## monoclinic Ag₄SbAs₃Se₄ in Pm, no. 6
LDA results
electronic density of states near the Fermi level (within about 0.4 eV): 0.131 states/eV per atom